Calculated properties

r²SCAN+rVV10 with HSE06 band edges gives RbAu(110) grown on Ga₂Te₅(121) a valence band offset of RbAu with respect to Ga₂Te₅ of 0.599 eV and a conduction band offset of RbAu with respect to Ga₂Te₅ of -0.715 eV.

r²SCAN+rVV10 with HSE06 band edges gives Se(10-10) grown on AlSb(111)A, lattice match 2 a valence band offset of Se with respect to AlSb of -0.257 eV and a conduction band offset of Se with respect to AlSb of -0.236 eV.

r²SCAN+rVV10 with HSE06 band edges gives MoO₃(100) grown on SrTe(100) a valence band offset of MoO₃ with respect to SrTe of -2.37 eV and a conduction band offset of MoO₃ with respect to SrTe of -1.37 eV.

r²SCAN+rVV10 with HSE06 band edges predicts that CoO(100) grown on MgMoN₂(10-12) has a valence band offset of CoO with respect to MgMoN₂ of -1.57 eV and a conduction band offset of CoO with respect to MgMoN₂ of 0.760 eV.

r²SCAN+rVV10 with HSE06 band edges predicts that InGa₃N₄(010) [wurtzite (11-20)] grown on Cu₂ZnSnS₄(100) has a valence band offset of InGa₃N₄ with respect to Cu₂ZnSnS₄ of -1.08 eV and a conduction band offset of InGa₃N₄ with respect to Cu₂ZnSnS₄ of -0.224 eV.

r²SCAN+rVV10 with HSE06 band edges gives BiSe₂(10-1) grown on ThCu₂P₂(0001) a valence band offset of BiSe₂ with respect to ThCu₂P₂ of -0.687 eV and a conduction band offset of BiSe₂ with respect to ThCu₂P₂ of -0.0922 eV.

r²SCAN+rVV10 with HSE06 band edges predicts that I4/mmm OsAl2(001) on P42/mnm SnO2(100) has a valence band offset of OsAl₂ with respect to SnO₂ of 2.95 eV and a conduction band offset of OsAl₂ with respect to SnO₂ of 1.13 eV.

r²SCAN+rVV10 with HSE06 band edges predicts that AgInSe₂(101) grown on CuInSe₂(103) has a valence band offset of AgInSe₂ with respect to CuInSe₂ of -0.178 eV and a conduction band offset of AgInSe₂ with respect to CuInSe₂ of -0.0372 eV.